Computed values

Crystal	Symmetry	System	Functional	Remark	Result
Tl$_3$VSe$_4$	I$\bar{4}$3m, #217	conduction electrons	r²SCAN + SOC	-	Seebeck coefficient S at T = 300 K and doping concentration 1e+18 cm⁻³ -720 μV/K; Seebeck coefficient S at T = 300 K and doping concentration 1e+19 cm⁻³ -522 μV/K; Seebeck coefficient S at T = 300 K and doping concentration 1e+20 cm⁻³ -326 μV/K; Seebeck coefficient S at T = 300 K and doping concentration 1e+21 cm⁻³ -145 μV/K
Ba$_2$Hf$_3$O$_8$	C2/m, #12	holes in the valence band	r²SCAN + SOC	-	Seebeck coefficient S at T = 300 K and doping concentration 1e+18 cm⁻³ 766 μV/K; Seebeck coefficient S at T = 300 K and doping concentration 1e+19 cm⁻³ 567 μV/K; Seebeck coefficient S at T = 300 K and doping concentration 1e+20 cm⁻³ 369 μV/K; Seebeck coefficient S at T = 300 K and doping concentration 1e+21 cm⁻³ 173 μV/K
Ba$_4$SbPO	I4mm, #107	conduction electrons	HSE06 + SOC	-	Seebeck coefficient S at T = 300 K and doping concentration 1e+18 cm⁻³ -351 μV/K; Seebeck coefficient S at T = 300 K and doping concentration 1e+19 cm⁻³ -168 μV/K; Seebeck coefficient S at T = 300 K and doping concentration 1e+20 cm⁻³ -49 μV/K
KBN$_2$H$_6$	P2$_1$, #4	holes in the valence band	r²SCAN + SOC	The holes are so heavy that they may hop rather than move in bands, which the calculation assumes	Seebeck coefficient S at T = 300 K and doping concentration 1e+18 cm⁻³ 772 μV/K; Seebeck coefficient S at T = 300 K and doping concentration 1e+19 cm⁻³ 574 μV/K; Seebeck coefficient S at T = 300 K and doping concentration 1e+20 cm⁻³ 376 μV/K; Seebeck coefficient S at T = 300 K and doping concentration 1e+21 cm⁻³ 185 μV/K
SrCaZnSbAs	Cmc2$_1$, #36	holes in the valence band	HSE06 + SOC	-	Seebeck coefficient S at T = 300 K and doping concentration 1e+18 cm⁻³ 318 μV/K; Seebeck coefficient S at T = 300 K and doping concentration 1e+19 cm⁻³ 153 μV/K; Seebeck coefficient S at T = 300 K and doping concentration 1e+20 cm⁻³ 67 μV/K
CN	Pnnm, #58	conduction electrons	HSE06 + SOC	-	Seebeck coefficient S at T = 300 K and doping concentration 1e+18 cm⁻³ -625 μV/K; Seebeck coefficient S at T = 300 K and doping concentration 1e+19 cm⁻³ -427 μV/K; Seebeck coefficient S at T = 300 K and doping concentration 1e+20 cm⁻³ -231 μV/K; Seebeck coefficient S at T = 300 K and doping concentration 1e+21 cm⁻³ -67 μV/K
GaSi3C3N	Pm	holes	r²SCAN + SOC	-	Seebeck coefficient S at T = 300 K and doping concentration 1e+18 cm⁻³ 495 μV/K; Seebeck coefficient S at T = 300 K and doping concentration 1e+19 cm⁻³ 300 μV/K; Seebeck coefficient S at T = 300 K and doping concentration 1e+20 cm⁻³ 133 μV/K; Seebeck coefficient S at T = 300 K and doping concentration 1e+21 cm⁻³ 56 μV/K
CaBi$_2$B$_4$O$_{10}$	P$\bar{1}$, #2	conduction electrons	r²SCAN + SOC	-	Seebeck coefficient S at T = 300 K and doping concentration 1e+18 cm⁻³ -652 μV/K; Seebeck coefficient S at T = 300 K and doping concentration 1e+19 cm⁻³ -454 μV/K; Seebeck coefficient S at T = 300 K and doping concentration 1e+20 cm⁻³ -259 μV/K; Seebeck coefficient S at T = 300 K and doping concentration 1e+21 cm⁻³ -78 μV/K